First-principles data

Calculations on the gas-phase reaction AsH2(iBu) → AsH3 + Me2C=CH2 with transition-state theory on ωB97M-V//PBE0-D3(BJ) (remark: not checked against measurements) yield a log10 of the high-pressure-limit rate constant in s⁻¹ at 200 °C of -16.7, a log10 of the high-pressure-limit rate constant in s⁻¹ at 300 °C of -11.4 and a log10 of the high-pressure-limit rate constant in s⁻¹ at 400 °C of -7.7.
Calculations on the gas-phase reaction B(NiPr2)3 → B(NHiPr)(NiPr2)2 + propene with transition-state theory on ωB97M-V//PBE0-D3(BJ) (remark: not checked against measurements) yield a log10 of the high-pressure-limit rate constant in s⁻¹ at 200 °C of -18.0, a log10 of the high-pressure-limit rate constant in s⁻¹ at 300 °C of -12.4 and a log10 of the high-pressure-limit rate constant in s⁻¹ at 400 °C of -8.4.
Calculations on the gas-phase reaction Hf(NEt2)4 → Hf(NHEt)(NEt2)3 + C2H4 with transition-state theory on ωB97M(2)//PBE0-D3(BJ) (remark: not checked against measurements) yield a log10 of the high-pressure-limit rate constant in s⁻¹ at 200 °C of -17.0, a log10 of the high-pressure-limit rate constant in s⁻¹ at 300 °C of -11.7 and a log10 of the high-pressure-limit rate constant in s⁻¹ at 400 °C of -8.0.
With transition-state theory on ωB97M(2)//PBE0-D3(BJ), we obtain for the gas-phase reaction GaMe2Et → GaHMe2 + C2H4 (remark: not checked against measurements) a log10 of the high-pressure-limit rate constant in s⁻¹ at 200 °C of -4.8, a log10 of the high-pressure-limit rate constant in s⁻¹ at 300 °C of -1.7 and a log10 of the high-pressure-limit rate constant in s⁻¹ at 400 °C of 0.4.
Calculations on the gas-phase reaction Ti(OtBu)4 → Ti(OH)(OtBu)3 + Me2C=CH2 with transition-state theory on ωB97M-V//PBE0-D3(BJ) (remark: not checked against measurements) yield a log10 of the high-pressure-limit rate constant in s⁻¹ at 200 °C of -11.1, a log10 of the high-pressure-limit rate constant in s⁻¹ at 300 °C of -6.7 and a log10 of the high-pressure-limit rate constant in s⁻¹ at 400 °C of -3.6.
With transition-state theory on CCSD(T)//PBE0-D3(BJ), we obtain for the gas-phase reaction ZrEt(OMe)3 → ZrH(OMe)3 + C2H4 (remark: not checked against measurements) a log10 of the high-pressure-limit rate constant in s⁻¹ at 200 °C of -3.1, a log10 of the high-pressure-limit rate constant in s⁻¹ at 300 °C of -0.3 and a log10 of the high-pressure-limit rate constant in s⁻¹ at 400 °C of 1.7.
Calculations on the gas-phase reaction W(NEtMe)6 → W(NHMe)(NEtMe)5 + C2H4 with transition-state theory on PBE0-D3(BJ) (remark: not checked against measurements) yield a log10 of the high-pressure-limit rate constant in s⁻¹ at 200 °C of -17.5, a log10 of the high-pressure-limit rate constant in s⁻¹ at 300 °C of -12.2 and a log10 of the high-pressure-limit rate constant in s⁻¹ at 400 °C of -8.4.
Calculations on the gas-phase reaction GaMe2(OEt) → GaMe2(OH) + C2H4 with transition-state theory on ωB97M-V//PBE0-D3(BJ) (remark: not checked against measurements) yield a log10 of the high-pressure-limit rate constant in s⁻¹ at 200 °C of -15.3, a log10 of the high-pressure-limit rate constant in s⁻¹ at 300 °C of -10.2 and a log10 of the high-pressure-limit rate constant in s⁻¹ at 400 °C of -6.6.
With transition-state theory on ωB97M-V//PBE0-D3(BJ), we obtain for the gas-phase reaction HfCp(OtBu)3 → HfCp(OH)(OtBu)2 + Me2C=CH2 (remark: not checked against measurements) a log10 of the high-pressure-limit rate constant in s⁻¹ at 200 °C of -15.2, a log10 of the high-pressure-limit rate constant in s⁻¹ at 300 °C of -10.3 and a log10 of the high-pressure-limit rate constant in s⁻¹ at 400 °C of -6.8.
Calculations on the gas-phase reaction Cu(OEt) → Cu(OH) + C2H4 with transition-state theory on ωB97M(2)//PBE0-D3(BJ) (remark: not checked against measurements) yield a log10 of the high-pressure-limit rate constant in s⁻¹ at 200 °C of -12.5, a log10 of the high-pressure-limit rate constant in s⁻¹ at 300 °C of -8.0 and a log10 of the high-pressure-limit rate constant in s⁻¹ at 400 °C of -4.8.
Calculations on the gas-phase reaction PH2(OtBu) → PH2(OH) + Me2C=CH2 with transition-state theory on r2SCAN-D4//PBE0-D3(BJ) (remark: not checked against measurements) yield a log10 of the high-pressure-limit rate constant in s⁻¹ at 200 °C of -6.6, a log10 of the high-pressure-limit rate constant in s⁻¹ at 300 °C of -2.9 and a log10 of the high-pressure-limit rate constant in s⁻¹ at 400 °C of -0.3.